Calculated properties

We ran LDA on a neutral H interstitial in TiSnS4 [P-3m1] (under -1.2% of biaxial strain in the (0001) plane, 24-atom cell, from the pure elements) (remark: doubtful: it includes the strain energy of another functional's geometry) and found that its formation energy is -0.27 eV.